First-principles data

Bi2CuFeO6 (P21/c, monoclinic); r2SCAN+U; G 71 GPa; Young's modulus E 188 GPa
Ca2AlGe2 (Ibam, orthorhombic); DFT-r2SCAN; G 20 GPa; Young's modulus E 53 GPa
zircon-type NbBO4; DFT-HSE06; computed min. direct gap 4.27 eV
Ca2CuAg (Amm2, orthorhombic); DFT-r2SCAN; formation energy from the elements -0.2 eV per atom
Fe2Rh5Si (Pbam); DFT-r2SCAN; average energy of a set of vacancies 1.81 eV
TiTa2B2 (P4/mbm, tetragonal); DFT-r2SCAN; net magnetization 0.0 μ_B/atom
Hf3AlN (Cmcm, orthorhombic); r2SCAN+rVV10; atomic volume 16 Å³ per atom
Th5PSe4 (C2/m, monoclinic), (101)-oriented surface; RPBE; adsorption energy of intact N2 (RPBE) -0.40 eV
HfCuGe (I4/mmm, tetragonal), (112)-oriented surface; DFT-PBEsol; workfunction 4.6 eV
FeGa2(PO4)3 (C2), (10-1) surface; r2SCAN+U; ionization potential (IP) 8.0 eV
Dy2(CN2)NCl (Cmmm, orthorhombic); DFT-HSE06 (remark: 4f levels left out); computed band-gap energy 2.9 eV
Y7MoNi8Bi8 (F-43m, cubic); DFT-r2SCAN; net magnetization 0.1 μ_B/atom